First-principles data

crystal & symmetry & system & method & remark & result \\
\hline
gaseous MoF5(NHtBu) & - & name: (tert-butylamido)pentafluoromolybdenum & ωB97M-V//ωB97X-D3(BJ) & - & change in anion energy upon geometry optimization from the neutral structure -0.61 eV \\
Cu & Fm-3m & Pd on Cu's site next to a vacancy of Cu, in the lowest form on its migration path & GGA-PBEsol & a rival form or path lies close; this method missed its lab check & lowest principal elastic dipole moment (positive sign: defect expands the lattice) -1.2 eV; intermediate principal elastic dipole component (sign convention: positive = expansive) -0.2 eV; highest principal component of the elastic dipole tensor, P$_{max}$ (positive for expansion of the host) 0.2 eV \\
*CHCO → *CHC + *O on Rh(111) predosed with oxygen to 6.0 atoms nm⁻² & - & 1.01 nm² of surface per periodic cell & rev-vdW-DF2 & this method missed its lab check on clean surfaces' barriers; the barrier may be too high, as the path starts above the reactants' lowest state; the layer rearranges into a higher form than its reference, and a lower one may exist & activation energy from the adsorbed reactant 2.53 eV; activation energy of the reverse reaction from the separately adsorbed products 1.49 eV; transition-state destabilization relative to the clean surface, both energies referenced to the gas (positive = less stable) 1.24 eV \\
ruthenium monosilicide (RuSi) & Pm-3m & hop of a host Ru atom into an adjacent Ru vacancy, jump distance 2.91 Å, fractional displacement (1, 0, 0) & GGA-PBEsol & not checked against measurements & migration energy E$_{m}$ 4.01 eV \\
aluminum-doped tetragonal Hf$_{0.5}$Zr$_{0.5}$O$_{2}$ (space group P42/nmc) with Al on 12.5% of its cation sites and compensating vacancies on 3.12% of its O sites & - & polar-phase (001) in-plane lattice, ε$_{∥}$ = +2%, this phase in its lowest-energy epitaxial orientation, single quasirandom Hf$_{14}$Zr$_{14}$Al$_{4}$O$_{62}$ supercell & r2SCAN+rVV10 & the tetragonal cell is distorted, and is tetragonal only on average & average dynamical charge of Al, Born (transverse) 3.15 e; average dynamical charge of Hf, Born (transverse) 5.11 e; average dynamical charge of Zr, Born (transverse) 5.21 e; average dynamical charge of O, Born (transverse) -2.53 e \\
RuF5 adsorbed on Ru(0001) & - & - & optB88-vdW//rev-vdW-DF2 & the same calculation in rev-vdW-DF2 missed its lab check on binding energies & G$_{ads}$ (harmonic), 10 Pa, 200 °C -3.09 eV; G$_{ads}$ (harmonic), 10 Pa, 300 °C -2.80 eV; G$_{ads}$ (harmonic), 10 Pa, 400 °C -2.52 eV \\
amorphous indium gallium zinc oxide with an atomic ratio of In:Ga:Zn = 3:1:2 & - & In atom (bonded to 6 O at 2.14 to 2.25 Å), sample 3, generated by quenching, no defect introduced & r2SCAN with semicore states & such values missed their lab check, which had only other elements; a learned potential made the glass & C_Q (e²qQ/h) of ¹¹⁵In 188 MHz \\
α-quartz germanium dioxide & P3$_{1}$21 & F$_\text{i}$ defect & r2SCAN meta-GGA & the spin is unsure; a lower state may be missing & unpaired-electron count n$_{unp}$ at a net charge of +1 0.0; unpaired-electron count n$_{unp}$ at a net charge of 0 1; unpaired-electron count n$_{unp}$ at a net charge of -1 0.0; m$_{loc}$(F), q = 0, PAW-sphere projection 0.18 μB \\
AlSb & F-43m & interstitial W, with the pure elements as reservoirs & rev-vdW-DF2 with HSE06 band edges & a lower state may be missing; not checked against measurements & defect formation energy at mid-gap 4.04 eV; most stable charge state with the Fermi level at midgap 0.00 e \\
amorphous indium gallium oxide with an atomic In:Ga ratio of 1:1 & - & O atom (bonded to 2 In and 2 Ga; 2.81 Å from the defect) at an O vacancy holding two H (charge +2; as one H on metal and a hydroxyl; the missing O was bonded to 1 In and 2 Ga; nearest metals Ga at 1.6 Å, In at 2.1 Å, Ga at 2.7 Å, Ga at 3.0 Å and In at 3.2 Å) & HSE06 on r2SCAN geometries & such values missed their lab check; a learned potential made the glass & C_Q(¹⁷O) -3.34 MHz \\
reduced-density amorphous InGaZnO$_{4}$ (ρ = 5.53 g cm⁻³) & - & O atom (bonded to 1 Ga and 2 Zn at 1.83 to 1.91 Å), sample 7, generated by quenching, no defect introduced & r2SCAN with semicore states & such values missed their lab check; a learned potential made the glass & C_Q(¹⁷O) 5.33 MHz \\
H-covered Si(111) with one adatom bound to each topmost Si & - & etch step (*Si)Ge(OH)3 + HCl(g) → *SiH + GeCl(OH)3(g) (HCl breaking the last Ge-Si back bond), computational cell spanning 1.15 nm² in the surface plane & HSE06-D3(BJ)//r2SCAN+rVV10 with a CCSD(T) cluster correction & not checked against measurements & E$_{ads}$ of the reactant (negative if bound) -0.34 eV; reaction energy from separated reactants to separated products -0.03 eV; reaction energy before product desorption (relative to isolated reactants) -0.35 eV; energy required to desorb the volatile reaction product 0.32 eV \\
gas-phase dissociation c-C3H6 → C3H5 (SMILES [CH]1CC1) + H & - & parent molecule: cyclopropane & CCSD(T)//ωB97X-D3(BJ) & not checked against measurements & ΔE$_{diss}$(0 K) 4.61 eV \\
L12 Pt$_{3}$Sc & - & r2SCAN-optimized geometry & r2SCAN+SOC + Boltzmann transport with a constant mean free path & the same calculation in r2SCAN missed its lab check & ordinary low-field Hall coefficient R$_{H}$ at 295 K (negative for electrons) 2.44 ×10⁻¹⁰ m³/C \\
ZrN(100)-supported Rh_3 cluster (bare support) & - & most stable configuration found, no reaction with the surface & r2SCAN+rVV10 & this method missed its lab check; the program warned about an electronic state & E$_{detach}$ (one atom to an isolated adatom) 0.47 eV \\
polar orthorhombic (Pca21) ZrO2 with Ba on 3.12% of the cation sites and compensating vacancies on 1.56% of the O sites & - & (111) film at +3% biaxial strain, one quasi-random Zr31BaO63 cell, uniform polarization reversal with the polar and spacer layers swapping roles & r2SCAN+rVV10 & not checked against measurements; the band's highest image may be no saddle & ferroelectric switching barrier 24.4 meV per formula unit \\
B(OiPr)3 adsorbed on hydroxylated α-Al2O3(0001), with 15.3 bridging OH per nm² & - & coverage 0.73 per nm², intact & ωB97M-V//r2SCAN+rVV10 & not checked against measurements & ΔE$_{ads}$ (negative means binding) -1.05 eV \\
amorphous indium gallium oxide with an atomic In:Ga ratio of 3:1 & - & O atom (bonded to 2 In and 1 Ga at 1.83 to 2.18 Å), sample 1, generated by quenching, no defect introduced & LAK on r2SCAN geometries & such values missed their lab check; a learned potential made the glass & C_Q(¹⁷O) 4.20 MHz \\
disordered RuO2 layer on Ru(0001), with 3.8 OH per nm² (a model of ruthenium's native oxide) & - & reaction [C6H6N]* + HfCl4 → Cl* + [C6H6N]HfCl3 at a full inhibitor layer of aniline (bound by aniline + OH* → C6H6N* + H2O; 3.8 per nm²), 1.57 nm² cell & r2SCAN+rVV10 & not checked against measurements; one patch of a glass that a learned potential made & reaction energy from the separated reactants to the separated products 0.83 eV \\
the reaction TiCp2* + H* → Ti(Cp)* + CpH* on Al-terminated Al3Ti(110) & - & - & rev-vdW-DF2 & this method missed its lab check; a bond is so stretched that an adsorbate may be little more than its pieces; a lower path, on which other bonds change too, may exist; the barrier may be far too high, as the path may not begin at the reactant's lowest pose; the path may not begin at the reactant's pose; DFT didn't follow the whole path & activation energy relative to the separately adsorbed reactants 0.82 eV \\
6-atom molybdenum cluster supported on monolayer HfS$_{2}$ in the 1T phase & - & most stable configuration found, no reaction with the surface & HSE06+D3(BJ)//r2SCAN+rVV10 & the same calculation in r2SCAN+rVV10 missed its lab check; rests on an intact structure that is metastable against reacting with the surface & per-atom dissociation energy of the supported cluster into isolated adatoms 0.27 eV; energy released per atom on forming the adsorbed cluster from free gas-phase atoms (positive if exothermic) 3.58 eV; ΔE of fission into supported clusters of size 4 and 2 1.83 eV \\
Sr/Mo co-doped tetragonal ZrO$_{2}$ (P42/nmc) with 6.25% Sr and 6.25% Mo on the cation sites & - & 0 GPa, Zr$_{28}$Sr$_{2}$Mo$_{2}$O$_{64}$ quasirandom supercell, single configuration & r2SCAN+rVV10 & not checked against measurements & minimum pseudocubic lattice parameter 5.111 Å; intermediate edge length of the pseudocubic cell 5.145 Å; max(a$_{pc}$, b$_{pc}$, c$_{pc}$) 5.220 Å \\
gallium nitride (GaN) & - & Be$_\text{Ga}$ defect, total magnetic moment 1 μB for q = 0 and 0 μB for q = -1 & HSE06 hybrid DFT & this level is far from its measurements; such values missed their lab check & energy of the effective phonon mode at charge 0, 1D configuration coordinate for the 0/-1 transition 34 meV; E$_{rel}$ (q = -1, from the q = 0 geometry) 1.21 eV; Huang–Rhys factor for lattice relaxation after the charge-state change 0 → -1, evaluated in charge state -1 23; energy of the effective phonon mode at charge -1, 1D configuration coordinate for the 0/-1 transition 50 meV; PL band width W(0 K) for electron capture by the 0 state 0.45 eV \\
Ge–O bond cleavage in GeCl(OH)$_{2}$-OGeH$_{3}$ (a cluster model of GeO$_{2}$) by HF$_{2}$⁻ in aqueous solution & - & with 3 extra explicit water molecules and 1 M etchant, via an associative route & PBE0-D3(BJ)/SMD//B3LYP-D4 & this method missed its lab check & G(product complex) − G(separated reactants) at 25 °C -2.2 kJ mol⁻¹ \\
Ag$_{2}$La & Imma & r2SCAN-relaxed structure, a < b < c & GGA-PBEsol & - & ⟨v$_{F}$⟩ 4.37 ×10⁵ m/s \\
insertion reaction WO$_{2}$Cl$_{2}$ + SiH$_{2}$ → WO$_{2}$(SiH$_{2}$Cl)Cl in the gas phase & - & - & collision theory for hard spheres 5 Å across & not checked against measurements; no saddle was found, and the real rate may be far lower; may be far slower at low pressure & log10 of an upper limit on the rate constant (cm³ molecule⁻¹ s⁻¹) at 100 °C in the high-pressure limit -9.4; log10 of an upper limit on the rate constant (cm³ molecule⁻¹ s⁻¹) at 200 °C in the high-pressure limit -9.3; log10 of an upper limit on the rate constant (cm³ molecule⁻¹ s⁻¹) at 300 °C in the high-pressure limit -9.3; log10 of an upper limit on the rate constant (cm³ molecule⁻¹ s⁻¹) at 400 °C in the high-pressure limit -9.2 \\
iridium monosilicide (IrSi) & Pnma & randomly distributed Ir_Si substitutional defects, 12% of Si sites, equivalent to 6.0 per 100 total lattice sites & GGA-PBEsol & a cell changed shape, which a film might not allow & shortest Si–Si distance 2.61 Å; minimum Si–Ir nearest-neighbor distance 2.31 Å; shortest Ir–Ir distance 2.45 Å \\
monoclinic (P21/c) Hf0.5Zr0.5O2 with Se on 3.12% of the anion sites & - & 0 GPa, Hf$_{16}$Zr$_{16}$O$_{62}$Se$_{2}$ quasirandom supercell, single configuration & r2SCAN+rVV10 & - & density (ρ) 8.087 g/cm3; effective IR-active phonon frequency 330 cm⁻¹ \\
4H-silicon carbide & P6$_{3}$mc & Ti$_\text{Si}$-V$_\text{C}$, hexagonal C site plus cubic (k) Si site, M(q = 0) = 0 μ_B, M(q = -1) = 1 μ_B & DD-r2SCAN & the spin is unsure; a lower electronic state was found; such values missed their lab check & vertical photoluminescence energy for electron capture at charge 0 1.01 eV; vertical optical ionization energy, electron to the conduction band, initial charge state -1 1.97 eV; vertical emission energy for radiative hole capture at charge state -1 1.53 eV; Franck-Condon photoionization energy for hole release from charge 0 2.49 eV \\
amorphous indium gallium zinc oxide with an atomic ratio of In:Ga:Zn = 4:1:1 & - & O atom (neighbours Ga at 1.95 Å (which has 4 O), Zn at 1.99 Å (4 O), In at 2.22 Å (4 O), In at 2.27 Å (6 O); 2.79 Å from the defect) at an O vacancy (charge +1; the missing O was bonded to 4 In; nearest metals In at 1.8 Å, In at 2.1 Å, In at 2.2 Å, In at 2.6 Å and In at 3.6 Å) & LAK on r2SCAN geometries & a learned potential made the glass; this form is never the stable one in HSE06 & atomic s spin population ρ$_{s}$ in the PAW sphere 0.007 electrons; p spin population ρ$_{p}$ inside the atom's PAW sphere 0.072 electrons \\
ZrCp(NMe2)3 adsorbed on bare anatase TiO2(101) & - & undissociated, 0.52 molecules/nm² & RPBE-D3//r2SCAN+rVV10 & not checked against measurements & ΔE$_{ads}$ (negative means binding) -1.23 eV \\
the gas-phase dissociative electron attachment e⁻ + GeF3(OH) → GeF3⁻ + OH & - & - & PBE0-D3(BJ)//ωB97X-D3(BJ) & not checked against measurements & reaction threshold energy from thermochemistry at 0 K 0.58 eV \\